First-principles data

MACE-MPA-0+D3(BJ) (machine-learned potential) predicts that a two-dimensional crystal of tungsten(IV) sulfide (WS2) (bilayer, one layer rotated by 180°, S directly above W) has an adhesion energy between the two layers of 0.595 J m-2.
DFT-LDA gives a two-dimensional crystal of stannic sulfide (SnS2) (parallel bilayer, S-on-S stacking) an adhesion energy between the two layers of 0.066 J m-2.
rev-vdW-DF2 gives a two-dimensional crystal of carbon (C) (parallel bilayer, C-on-C stacking) an adhesion energy between the two layers of 0.264 J m-2.
PET-OMat-S+D3(BJ) (machine-learned potential) predicts that a sheet of BiSbSe3 (two layers, turned 180°, Se over Sb) has an adhesion energy between the two layers of 0.351 J m-2.
PBEsol+D3(BJ) predicts that a two-dimensional crystal of BiSbSe2Te (bilayer, parallel stacking, Se over Bi) has an adhesion energy between the two layers of 0.574 J m-2.
DFT-LDA gives a two-dimensional crystal of cadmium dichloride (CdCl2) (bilayer, one layer rotated by 180°, Cl directly above Cd) an adhesion energy between the two layers of 0.113 J m-2.
DFT-LDA predicts that a two-dimensional crystal of molybdenum(IV) telluride (MoTe2) (bilayer, parallel stacking, Te above a hollow site) has an adhesion energy between the two layers of 0.218 J m-2.